First-principles data

At the r2SCAN+rVV10 with HSE06 band edges level, orthorhombic Si₂N₂O(010) on hexagonal BeO(112̄0) shows a ΔEv (Si₂N₂O relative to BeO) of 1.84 eV and a ΔEc (Si₂N₂O relative to BeO) of -1.10 eV. At the r2SCAN+rVV10 level, single-layer WSi₂N₄ on a Pt(111) electrode shows a work per unit area to rigidly separate the interface of 0.554 J/m2, an interlayer distance of 3.11 angstrom, a WF of the contact of 5.82 eV and a vacuum level change (sheet-covered minus bare surface) of -0.951 eV. At the r2SCAN+rVV10 level, a film of trigonal Nd₂O₂S(0001) on cubic Si(111), lattice match 4 shows a closest atomic contact across the interface of 1.73 angstrom. At the r2SCAN+rVV10 level, a film of rhombohedral Bi(0001) on antifluorite Rh₂P(111) shows an interfacial work of separation of 1.15 J/m2, a closest atomic contact across the interface of 2.66 angstrom and a contact potential across the interface of -0.633 eV. At the r2SCAN with HSE06 band edges level, the GaSb(110)–Yb interface (remark: this method failed a lab check: a barrier's change between two contacts on one III–V crystal; this method failed a lab check: a barrier's change between two nitrides or other such compounds on Si or Ge) shows an electron Schottky barrier of 0.158 eV and a hole Schottky barrier of 0.379 eV. According to r2SCAN+rVV10, a film of rhombohedral NaInS₂(101̄1) on monoclinic SrSiO₃(111̄) has an interfacial work of separation of 0.575 J/m2, a closest atomic contact across the interface of 2.16 angstrom and an interfacial dipole of 0.280 eV. According to r2SCAN+rVV10, a film of rhombohedral RbTbS₂(0001) on cubic BAs(111)B has an interfacial work of separation of 0.519 J/m2 and a closest atomic contact across the interface of 3.51 angstrom. At the r2SCAN+rVV10 level, a film of TiSi₂(010) (Fddd) on tetragonal Nd₂O₂Te(102) shows a closest atomic contact across the interface of 1.78 angstrom and an interfacial dipole of 1.98 eV.